1. Sr₄Ca₂PbSnO₂ (space group P4/mmm, no. 123), start: HSE06: G0W0 from HSE06 with spin-orbit coupling energy margin of the topological classification (G0W0) 0.23 eV, E_inv (G0W0, negative for inverted bands) -0.23 eV, persistent inversion energy in the single-shot GW approximation -0.23 eV
2. KFe₃Mo₂O₁₁ (space group P321, no. 150): r²SCAN+U net magnetization μ₀M with unconstrained spin directions 0.00 T, net magnetization per magnetic atom after relaxation of the spin directions 0.00 μB
3. beta-rhodium(III) oxide, no spin: r²SCAN+U average volume per atom 10.4 Å³/atom
4. Bi₂IrSe₅ (space group C2/m, no. 12): r²SCAN+rVV10 magnetization M 0.00 Bohr magnetons per atom
5. Ga2Ge3Bi5 (space group Pm): r²SCAN+rVV10 density 8.09 g/cm^3, formation energy ΔEcp relative to the most competing phases 52 meV atom⁻¹, electronic DOS g(EF) 0.20 per eV per atom
6. ST12 germanium: r2SCAN magnetization M 0.00 Bohr magnetons per atom
7. GdIn₂O₄ (space group P2₁/m, no. 11): r2SCAN density 7.19 g/cm^3, formation energy ΔEcp relative to the most competing phases 54 meV atom⁻¹, cohesive energy (E_coh) 5.27 eV atom⁻¹, electronic DOS g(EF) 0.05 per eV per atom
8. B2 CoGa, double counting: fixed, kelvin: 600: r²SCAN+DMFT at 600 K with a fixed double counting, paramagnetic charge gap of the paramagnetic DMFT solution 0.0 eV
9. marcasite lithium superoxide: r²SCAN+rVV10 magnetization M 0.00 Bohr magnetons per atom
10. LaSi3As5 (space group Pnma): r²SCAN+rVV10 ΔEf -0.45 eV atom⁻¹
11. FeCoAl₃ (space group I4mm, no. 107): r2SCAN ΔEf -0.33 eV atom⁻¹
12. Sr₆Ge (space group Cmmm, no. 65): r2SCAN ΔEf -0.20 eV atom⁻¹
13. SiO2 (space group Cmc21): r²SCAN+rVV10 ΔEf -3.02 eV atom⁻¹ [experiment: SiO2 (alpha quartz, P3121): formation enthalpy = -910.94 kJ/mol, or -3.1471 eV/atom]
14. MgScTi₃V₃N₈ (space group Cm, no. 8): r2SCAN bulk modulus 249 GPa
15. Ti₂Fe₃Co₄Si₃ (space group P3̄m1, no. 164): r2SCAN bulk modulus 229 GPa
16. Ba2Mn2O5 (space group C2), (112) surface: r2SCAN (remark: may be polar) surface energy 1.01 J m-2